PBEsol run on IrO2 in P42/mnm, Cr substituting for Ir, 1 in 8 finished: density of states within about 0.4 eV of the Fermi level = 0.446 states/eV per atom, spin polarisation near the Fermi level = 8.22 %, net spin moment of the cell = 1.508 μB, largest spin moment on one atom = 2.079 μB